DFT results

yttrium tetraboride(100) surface in P4/mbm, #127, 3.5 Å slab; PBE; work function φ 3.5 eV [experiment: YB4 (phase not stated): work function = 3.45 eV (1890 K, effective work function, approximate, thermionic emission)]